half-Heusler TiPtGe (F-43m), +1% uniaxial strain along [111] by PET-MAD-S 1.6+D3(BJ) (machine-learned potential) → energy relative to the unstrained cell 1.120 meV/atom, uniaxial stress, positive in tension 2.051 GPa
Sn2HfGeN4 (Cm), +1% uniaxial strain along [010] by r2SCAN meta-GGA → energy relative to the unstrained cell 0.865 meV/atom, uniaxial stress, positive in tension 1.795 GPa
tetragonal Cd4S3Se (I4/mmm), ε = +2% along [100], all other strain components zero by r2SCAN-L → energy relative to the unstrained cell 2.471 meV/atom, uniaxial stress, positive in tension 2.299 GPa
BeS (P42/mnm), +0.5% uniaxial strain along [001] by SevenNet-l3i5 (machine-learned potential) → energy relative to the unstrained cell 0.178 meV/atom, uniaxial stress, positive in tension 0.752 GPa